* Hf$_3$NiPt$_2$Zn$_3$ [P$\bar{6}$2m, hexagonal]: DFT (r2SCAN) mean Bader charge (Hf) 1.76 e, mean Bader charge (Ni) -0.92 e, mean Bader charge (Pt) -2.01 e, mean Bader charge (Zn) -0.11 e